- free pair of neutral vanadium and barium atoms, lowest electronic state found, relative to the separate atoms: scalar-relativistic CCSD(T) (remark: not checked against measurements) interaction energy (0.4 Å apart) 3848.9 eV, interaction energy (0.45 Å apart) 2784.5 eV, interaction energy (0.5 Å apart) 2015.9 eV, interaction energy (0.6 Å apart) 1093.2 eV, interaction energy (0.7 Å apart) 643.3 eV, interaction energy (0.8 Å apart) 405.7 eV
- an isolated pair of neutral C and Al atoms, lowest electronic state found, relative to the separate atoms: scalar-relativistic CCSD(T) (remark: not checked against measurements) interaction energy (0.07 Å apart) 10151.3 eV, interaction energy (0.1 Å apart) 6035.0 eV, interaction energy (0.125 Å apart) 4238.4 eV, interaction energy (0.15 Å apart) 3128.6 eV, interaction energy (0.2 Å apart) 1899.8 eV, interaction energy (0.25 Å apart) 1260.6 eV
- an isolated pair of neutral C and N atoms, lowest electronic state found, relative to the separate atoms: scalar-relativistic PBE0 (remark: not checked against measurements) interaction energy (0.05 Å apart) 8781.3 eV, interaction energy (0.07 Å apart) 5635.4 eV, interaction energy (0.1 Å apart) 3401.1 eV, interaction energy (0.125 Å apart) 2410.7 eV, interaction energy (0.15 Å apart) 1778.0 eV, interaction energy (0.2 Å apart) 1043.9 eV
- free pair of neutral calcium and arsenic atoms, lowest electronic state found, relative to the separate atoms: scalar-relativistic r2SCAN (remark: not checked against measurements) interaction energy (1.1 Å apart) 74.11 eV, interaction energy (1.2 Å apart) 48.38 eV, interaction energy (1.3 Å apart) 31.76 eV, interaction energy (1.4 Å apart) 21.05 eV, interaction energy (1.5 Å apart) 14.05 eV, interaction energy (1.6 Å apart) 9.211 eV
- free pair of neutral lithium and niobium atoms, lowest electronic state found, relative to the separate atoms: scalar-relativistic Hartree-Fock (remark: not checked against measurements) interaction energy (0.35 Å apart) 785.9 eV, interaction energy (0.4 Å apart) 564.1 eV, interaction energy (0.45 Å apart) 411.0 eV, interaction energy (0.5 Å apart) 304.8 eV, interaction energy (0.6 Å apart) 177.0 eV, interaction energy (0.7 Å apart) 109.8 eV
- an isolated pair of neutral He and Ba atoms, lowest electronic state found, relative to the separate atoms: scalar-relativistic PBE0 (remark: not checked against measurements) interaction energy (0.8 Å apart) 70.00 eV, interaction energy (0.9 Å apart) 46.87 eV, interaction energy (1 Å apart) 32.42 eV, interaction energy (1.1 Å apart) 22.98 eV, interaction energy (1.2 Å apart) 16.52 eV, interaction energy (1.3 Å apart) 11.93 eV
- an isolated pair of neutral Zn and Bi atoms, lowest electronic state found, relative to the separate atoms: scalar-relativistic PBE0 (remark: not checked against measurements; lacks spin-orbit coupling, which matters here) interaction energy (1.1 Å apart) 131.9 eV, interaction energy (1.2 Å apart) 83.92 eV, interaction energy (1.3 Å apart) 53.91 eV, interaction energy (1.4 Å apart) 34.97 eV, interaction energy (1.5 Å apart) 22.80 eV, interaction energy (1.6 Å apart) 14.87 eV
- an isolated pair of neutral Rb and Pt atoms, lowest electronic state found, relative to the separate atoms: scalar-relativistic LDA (remark: not checked against measurements; lacks spin-orbit coupling, which matters here) interaction energy (1.1 Å apart) 143.3 eV, interaction energy (1.2 Å apart) 89.38 eV, interaction energy (1.3 Å apart) 55.60 eV, interaction energy (1.4 Å apart) 34.07 eV, interaction energy (1.5 Å apart) 20.22 eV, interaction energy (1.6 Å apart) 11.34 eV
- free pair of neutral palladium and cesium atoms, lowest electronic state found, relative to the separate atoms: scalar-relativistic LDA (remark: not checked against measurements) interaction energy (0.8 Å apart) 690.1 eV, interaction energy (0.9 Å apart) 436.9 eV, interaction energy (1 Å apart) 273.7 eV, interaction energy (1.1 Å apart) 171.1 eV, interaction energy (1.2 Å apart) 107.1 eV, interaction energy (1.3 Å apart) 67.23 eV
- free pair of neutral neon and yttrium atoms, lowest electronic state found, relative to the separate atoms: scalar-relativistic LDA (remark: not checked against measurements) interaction energy (1.8 Å apart) 2.065 eV, interaction energy (2 Å apart) 0.850 eV, interaction energy (2.2 Å apart) 0.345 eV, interaction energy (2.4 Å apart) 0.141 eV, interaction energy (2.6 Å apart) 0.056 eV, interaction energy (2.8 Å apart) 0.014 eV
- free pair of neutral cobalt and antimony atoms, lowest electronic state found, relative to the separate atoms: scalar-relativistic LDA (remark: not checked against measurements) interaction energy (2.2 Å apart) -3.251 eV
- free pair of neutral sulfur and selenium atoms, lowest electronic state found, relative to the separate atoms: scalar-relativistic r2SCAN (remark: not checked against measurements) interaction energy (1.1 Å apart) 61.90 eV, interaction energy (1.2 Å apart) 38.57 eV, interaction energy (1.3 Å apart) 22.68 eV, interaction energy (1.4 Å apart) 12.12 eV, interaction energy (1.5 Å apart) 5.268 eV, interaction energy (1.6 Å apart) 0.936 eV
- free pair of neutral manganese and rhodium atoms, lowest electronic state found, relative to the separate atoms: scalar-relativistic LDA (remark: not checked against measurements) interaction energy (0.6 Å apart) 988.9 eV, interaction energy (0.7 Å apart) 533.9 eV, interaction energy (0.8 Å apart) 299.6 eV, interaction energy (0.9 Å apart) 174.1 eV, interaction energy (1 Å apart) 102.7 eV, interaction energy (1.1 Å apart) 59.78 eV
- free pair of neutral lithium and beryllium atoms, lowest electronic state found, relative to the separate atoms: scalar-relativistic LDA (remark: not checked against measurements) interaction energy (2 Å apart) -0.138 eV, interaction energy (2.2 Å apart) -0.495 eV
- free pair of neutral boron and argon atoms, lowest electronic state found, relative to the separate atoms: scalar-relativistic Hartree-Fock (remark: not checked against measurements) interaction energy (0.7 Å apart) 116.6 eV, interaction energy (0.8 Å apart) 75.78 eV, interaction energy (0.9 Å apart) 48.25 eV, interaction energy (1 Å apart) 30.77 eV, interaction energy (1.1 Å apart) 19.91 eV, interaction energy (1.2 Å apart) 13.20 eV
- an isolated pair of neutral Ir and Pb atoms, lowest electronic state found, relative to the separate atoms: scalar-relativistic PBE0 (remark: not checked against measurements; lacks spin-orbit coupling, which matters here) interaction energy (2 Å apart) 0.481 eV, interaction energy (2.2 Å apart) -2.547 eV, interaction energy (2.4 Å apart) -3.348 eV